{"formula": "EtCp + O → cyclo[C(CHCH₃)CHCHCHCH] + OH (all species adsorbed on Ru(101̄1))", "xc": "optB88-vdW//rev-vdW-DF2", "remark": "the same calculation in rev-vdW-DF2 missed its lab check", "activation barrier from reactants adsorbed at infinite separation [eV]": 1.25}
{"formula": "conversion of adsorbed CH₃N(CH₂)CH₃ and adsorbed oxygen into adsorbed CH₃N(CH₂)CH₂ and adsorbed OH on Mo(110)", "xc": "optB88-vdW//rev-vdW-DF2", "remark": "the same calculation in rev-vdW-DF2 missed its lab check", "activation barrier from reactants adsorbed at infinite separation [eV]": 1.40}
{"formula": "the reaction RhCl* + H* → Rh* + HCl* on Rh(111)", "xc": "r2SCAN+rVV10//rev-vdW-DF2", "remark": "the same calculation in rev-vdW-DF2 missed its lab check; only an estimate, as no saddle converged; the slab's lower magnetic state isn't used", "activation barrier from reactants adsorbed at infinite separation [eV]": 1.77}
{"formula": "reaction Ir(hfac)(CO)2* + O* → Ir(CF3C(O)CC(CF3)O)(CO)2* + OH* on Ir(111)", "case": "hfac: hexafluoroacetylacetonate", "xc": "optB88-vdW//rev-vdW-DF2", "remark": "the same calculation in rev-vdW-DF2 missed its lab check", "activation barrier from reactants adsorbed at infinite separation [eV]": 1.59}
{"formula": "the reaction AlH(CH3)2* + TiBr4* → AlH(CH3)2Br* + TiBr3* on Al-terminated γ-TiAl(110)", "xc": "r2SCAN+rVV10//rev-vdW-DF2", "remark": "the same calculation in rev-vdW-DF2 missed its lab check; the energy of spin polarization is rev-vdW-DF2's; the barrier may be too low, as DFT didn't follow the whole path; the slab's lower magnetic state isn't used", "activation barrier from reactants adsorbed at infinite separation [eV]": 1.54}